First-principles data

Cs2LiInCl6 (P-3m1), +0.75% [1-100] uniaxial strain | GGA-PBEsol | frequency of the lowest Γ-point optical mode (negative values denote imaginary frequencies): 32.68 1/cm
Mg4Rh3Ni (R-3m) | PET-OMat-S (machine-learned potential) | V/N: 14.9 A^3/atom